DFT (PBEsol) predicts that a (11-20) film of NiAs (about 7 Å thick, with Fe for the outermost Ni) has an average nearest-neighbor distance ⟨d_NN⟩ of 2.347 Å, a z_max − z_min of the atomic positions of 5.640 Å and a nearest-neighbour distance from a substitution site to the rest of the slab of 2.314 Å. DFT-LDA predicts that the ilmenite-type MgSnO₃(0001) surface (R3̄) (13.9 Å film) has an average nearest-neighbor distance ⟨d_NN⟩ of 1.993 Å, a distance between the top and bottom atomic planes of the slab of 12.20 Å and a smallest interatomic separation of 1.883 Å. DFT (PBEsol) predicts that the Cd₂SSe(112̄0) surface (P3m1) (8.4 Å film) has an average nearest-neighbor distance ⟨d_NN⟩ of 2.510 Å, a distance between the top and bottom atomic planes of the slab of 6.954 Å and a smallest interatomic separation of 2.450 Å. DFT (PBEsol) gives the Sc₃Al₂N₅(110) surface (C2/m) (11.6 Å film) an average nearest-neighbor distance ⟨d_NN⟩ of 1.997 Å, a distance between the top and bottom atomic planes of the slab of 10.84 Å and a smallest interatomic separation of 1.776 Å. DFT (PBE) predicts that the W₂Mo₅(110) surface (C2/m) (4.3 Å film) has an average nearest-neighbor distance ⟨d_NN⟩ of 2.486 Å, a distance between the top and bottom atomic planes of the slab of 3.180 Å and a smallest interatomic separation of 2.466 Å. DFT (PBE) gives the Al₂MnCu(110) surface (P4/mmm) (4.0 Å film) an average nearest-neighbor distance ⟨d_NN⟩ of 2.543 Å, a distance between the top and bottom atomic planes of the slab of 2.295 Å and a smallest interatomic separation of 2.513 Å. DFT (PBEsol) predicts that the hexagonal close-packed Al(101̄0) surface (9.8 Å film) has an average nearest-neighbor distance ⟨d_NN⟩ of 2.808 Å, a distance between the top and bottom atomic planes of the slab of 8.022 Å and a smallest interatomic separation of 2.802 Å. r2SCAN meta-GGA gives the La₃SiI₅(001) surface (P1̄) (9.1 Å film) an average nearest-neighbor distance ⟨d_NN⟩ of 3.003 Å, a distance between the top and bottom atomic planes of the slab of 8.713 Å and a smallest interatomic separation of 2.184 Å.